Simulation summary

r2SCAN+rVV10 predicts that perovskite SrTiO3:Mg (1 Mg_Sr per 4 f.u.) (stress-free, space group Pm) (remark: not checked against measurements) has a mean distance between magnesium and its coordinating neighbours of 2.114 Å, a shortest bond distance involving magnesium of 2.062 Å, a CN_eff(Mg) of 4.6, a maximum magnesium offset with respect to its site in the ideal structure of 0.83 Å, a mean distance between strontium and its coordinating neighbours of 2.646 Å and a shortest bond distance involving strontium of 2.459 Å.
r2SCAN+rVV10 predicts that rock-salt MgO with 1 Be for Mg in 16 formula units ((001) film clamped to the lattice of TiN, space group Cm) (remark: not checked against measurements) has a mean distance between magnesium and its coordinating neighbours of 2.096 Å, a shortest bond distance involving magnesium of 2.023 Å, a CN_eff(Mg) of 5.9, a maximum magnesium offset with respect to its site in the ideal structure of 0.10 Å, a mean distance between beryllium and its coordinating neighbours of 1.663 Å and a shortest bond distance involving beryllium of 1.662 Å.
r2SCAN+rVV10 gives the 180° domain boundary on (10-10) in wurtzite MgSe (zigzag polarity inversion boundary (IDB*)) a Mg mean bond length (domain interior) of 2.567 Å, an average bond length of Mg at the domain wall of 2.564 Å and a mean bond length l_av of Mg at the top of the barrier to domain-wall motion of 2.550 Å.
r2SCAN+rVV10 gives TiO2:Mg (rutile, 1 Mg_Ti + 1 V_O in 8 f.u.) ((110) film, biaxial strain ε = +2%, minimum-energy configuration among those sampled, P1) (remark: not checked against measurements; for one orientation of the dopants) a mean distance between magnesium and its coordinating neighbours of 2.017 Å, a shortest bond distance involving magnesium of 1.984 Å, a CN_eff(Mg) of 5, a maximum magnesium offset with respect to its site in the ideal structure of 0.17 Å, a mean distance between titanium and its coordinating neighbours of 1.934 Å and a shortest bond distance involving titanium of 1.757 Å.